First-principles data

FrPoF6 (space group R-3m, #166)
functional: r2SCAN
distance between the nearest polonium and fluorine atoms: 2.05 Å
distance between the nearest francium and fluorine atoms: 3.17 Å

calcium yttrium titanium oxide CaY3Ti4O12 (space group P1, #1)
functional: r2SCAN+U
distance between the nearest titanium and oxygen atoms: 1.92 Å
distance between the nearest yttrium and oxygen atoms: 2.23 Å
distance between the nearest calcium and oxygen atoms: 2.29 Å